First-principles data

Within r²SCAN with HSE06 band edges, the Vac_P defect in BaSi₇P₁₀ in P1 (Wyckoff 1a (0.54, 0.17, 0.91), at the chemical potential limit that most favors the defect) is found to have an energy of defect formation with the Fermi level at the gap centre of 1.20 eV.
the HfTi₂Pd₄Sb₄(101) surface in I4̄2m (terminated by Pd over TiSb, from the bulk band edges) was studied in HSE06, where its electron affinity (EA) equals 3.6 eV.
Within HSE06, the Na₂LiGaAs₂(110) surface in Cmce (terminated by Na over As and Ga, from the bulk band edges) is found to have an electron affinity (EA) of 2.8 eV.
A random alloy of PbTe0.257Se0.743 in Fm-3m was studied in r²SCAN+rVV10, where its average Pb–Te nearest-neighbor distance equals 3.20 Å and its average Pb–Se nearest-neighbor distance equals 3.09 Å.